When La2Sb2TeS (space group P4mm, #99) is calculated with r2SCAN+rVV10, the imaginary part of the interband dielectric function at 3 eV is 8.7 and the imaginary part of the interband dielectric function at 5 eV is 9.6. We ran r²SCAN on AuAg2Ge (space group F-43m, #216) and found that its imaginary part of the interband dielectric function at 0.5 eV is 5.8, its imaginary part of the interband dielectric function at 0.75 eV is 7.2, its imaginary part of the interband dielectric function at 1 eV is 14, its imaginary part of the interband dielectric function at 1.25 eV is 43, its imaginary part of the interband dielectric function at 1.5 eV is 44 and its imaginary part of the interband dielectric function at 2 eV is 28. When Au2RuY5 (space group Pbam, #55) is calculated with r²SCAN, the imaginary part of the interband dielectric function at 0.5 eV is 82, the imaginary part of the interband dielectric function at 0.75 eV is 43, the imaginary part of the interband dielectric function at 1 eV is 28, the imaginary part of the interband dielectric function at 1.25 eV is 25, the imaginary part of the interband dielectric function at 1.5 eV is 20 and the imaginary part of the interband dielectric function at 2 eV is 15. We ran r²SCAN on Zn2PdCa2 (space group C2/c, #15) and found that its imaginary part of the interband dielectric function at 0.5 eV is 125, its imaginary part of the interband dielectric function at 0.75 eV is 62, its imaginary part of the interband dielectric function at 1 eV is 39, its imaginary part of the interband dielectric function at 1.25 eV is 26, its imaginary part of the interband dielectric function at 1.5 eV is 17 and its imaginary part of the interband dielectric function at 2 eV is 8.6. When Ru2YB2 (space group Fddd, #70) is calculated with r²SCAN, the imaginary part of the interband dielectric function at 0.5 eV is 34, the imaginary part of the interband dielectric function at 0.75 eV is 23, the imaginary part of the interband dielectric function at 1 eV is 20, the imaginary part of the interband dielectric function at 1.25 eV is 23, the imaginary part of the interband dielectric function at 1.5 eV is 23 and the imaginary part of the interband dielectric function at 2 eV is 21. When SnLa3O (space group Cmmm, #65) is calculated with r2SCAN+rVV10, the imaginary part of the interband dielectric function at 0.5 eV is 60, the imaginary part of the interband dielectric function at 0.75 eV is 49, the imaginary part of the interband dielectric function at 1 eV is 27, the imaginary part of the interband dielectric function at 1.25 eV is 20, the imaginary part of the interband dielectric function at 1.5 eV is 19 and the imaginary part of the interband dielectric function at 2 eV is 15. When Ag3AsSe4 (space group P-43m, #215) is calculated with r2SCAN+rVV10, the imaginary part of the interband dielectric function at 0.5 eV is 11, the imaginary part of the interband dielectric function at 0.75 eV is 17, the imaginary part of the interband dielectric function at 1 eV is 8.2, the imaginary part of the interband dielectric function at 1.25 eV is 3.7, the imaginary part of the interband dielectric function at 1.5 eV is 2.8 and the imaginary part of the interband dielectric function at 2 eV is 4.1. When Ir4LaSi2 (space group P4_2/mnm, #136) is calculated with r²SCAN, the imaginary part of the interband dielectric function at 0.5 eV is 20, the imaginary part of the interband dielectric function at 0.75 eV is 18, the imaginary part of the interband dielectric function at 1 eV is 22, the imaginary part of the interband dielectric function at 1.25 eV is 22, the imaginary part of the interband dielectric function at 1.5 eV is 22 and the imaginary part of the interband dielectric function at 2 eV is 23. We ran r²SCAN on Ga2PtLa6 (space group P-62m, #189) and found that its imaginary part of the interband dielectric function at 3 eV is 8.2 and its imaginary part of the interband dielectric function at 5 eV is 6.4. We ran r²SCAN on Ti3AlN4 (space group Pm-3m, #221) and found that its imaginary part of the interband dielectric function at 3 eV is 2.9 and its imaginary part of the interband dielectric function at 5 eV is 7.3. When AlGa4RhY (space group P4/mmm, #123) is calculated with r²SCAN, the imaginary part of the interband dielectric function at 3 eV is 18 and the imaginary part of the interband dielectric function at 5 eV is 9.9. When AlGa2CuCa (space group I-4m2, #119) is calculated with r²SCAN, the imaginary part of the interband dielectric function at 3 eV is 12 and the imaginary part of the interband dielectric function at 5 eV is 6.9. We ran r²SCAN on HfTiPt6 (space group P4/mmm) and found that its imaginary part of the interband dielectric function at 3 eV is 28 and its imaginary part of the interband dielectric function at 5 eV is 8.8. We ran r²SCAN on Rh5W (space group Cmmm, #65) and found that its imaginary part of the interband dielectric function at 0.5 eV is 148, its imaginary part of the interband dielectric function at 0.75 eV is 104, its imaginary part of the interband dielectric function at 1 eV is 82, its imaginary part of the interband dielectric function at 1.25 eV is 65, its imaginary part of the interband dielectric function at 1.5 eV is 62 and its imaginary part of the interband dielectric function at 2 eV is 46. We ran r²SCAN on Mn2LaSi2B (space group P4/mmm, #123) and found that its imaginary part of the interband dielectric function at 0.5 eV is 31, its imaginary part of the interband dielectric function at 0.75 eV is 27, its imaginary part of the interband dielectric function at 1 eV is 25, its imaginary part of the interband dielectric function at 1.25 eV is 26, its imaginary part of the interband dielectric function at 1.5 eV is 25 and its imaginary part of the interband dielectric function at 2 eV is 17. We ran r²SCAN on CaMg4Rh (space group Pmma) and found that its imaginary part of the interband dielectric function at 3 eV is 6.9 and its imaginary part of the interband dielectric function at 5 eV is 3.1. When AlMo4 (space group I4/m, #87) is calculated with r²SCAN, the imaginary part of the interband dielectric function at 0.5 eV is 58, the imaginary part of the interband dielectric function at 0.75 eV is 56, the imaginary part of the interband dielectric function at 1 eV is 42, the imaginary part of the interband dielectric function at 1.25 eV is 34, the imaginary part of the interband dielectric function at 1.5 eV is 37 and the imaginary part of the interband dielectric function at 2 eV is 40. When W3Mo (space group Immm) is calculated with r²SCAN, the imaginary part of the interband dielectric function at 0.5 eV is 21, the imaginary part of the interband dielectric function at 0.75 eV is 27, the imaginary part of the interband dielectric function at 1 eV is 20, the imaginary part of the interband dielectric function at 1.25 eV is 18, the imaginary part of the interband dielectric function at 1.5 eV is 19 and the imaginary part of the interband dielectric function at 2 eV is 26. We ran r2SCAN+rVV10 on In3Te4 (space group P-43m, #215) and found that its imaginary part of the interband dielectric function at 0.5 eV is 5.1, its imaginary part of the interband dielectric function at 0.75 eV is 0.02, its imaginary part of the interband dielectric function at 1 eV is 1.8, its imaginary part of the interband dielectric function at 1.25 eV is 2.7, its imaginary part of the interband dielectric function at 1.5 eV is 0.81 and its imaginary part of the interband dielectric function at 2 eV is 0.09. When Ga5PtHf (space group P4/mmm, #123) is calculated with r²SCAN, the imaginary part of the interband dielectric function at 3 eV is 18 and the imaginary part of the interband dielectric function at 5 eV is 10. When ZrPt9In2 (space group P4/mmm) is calculated with r²SCAN, the imaginary part of the interband dielectric function at 0.5 eV is 31, the imaginary part of the interband dielectric function at 0.75 eV is 40, the imaginary part of the interband dielectric function at 1 eV is 36, the imaginary part of the interband dielectric function at 1.25 eV is 24, the imaginary part of the interband dielectric function at 1.5 eV is 27 and the imaginary part of the interband dielectric function at 2 eV is 41. We ran r²SCAN on SnNiEr (space group Pnma, #62) and found that its imaginary part of the interband dielectric function at 0.5 eV is 34, its imaginary part of the interband dielectric function at 0.75 eV is 18, its imaginary part of the interband dielectric function at 1 eV is 19, its imaginary part of the interband dielectric function at 1.25 eV is 19, its imaginary part of the interband dielectric function at 1.5 eV is 19 and its imaginary part of the interband dielectric function at 2 eV is 15. When RuReV2 (space group P4/mmm, #123) is calculated with r²SCAN, the imaginary part of the interband dielectric function at 3 eV is 29 and the imaginary part of the interband dielectric function at 5 eV is 15. When Sc4AuSiN (space group Cmcm) is calculated with r²SCAN, the imaginary part of the interband dielectric function at 3 eV is 12 and the imaginary part of the interband dielectric function at 5 eV is 7.3.